First-principles data

GFN1-xTB (tight binding) run on monoclinic ordered Ta0.25Nb0.75Se2 in P2/m, +1.5% biaxial strain in the (100) plane finished: DOS near EF (about ±0.4 eV) = 1.274 states/eV per atom, E(ε) − E(0) = 3.545 meV/atom, average in-plane stress (tensile positive) = 1.772 GPa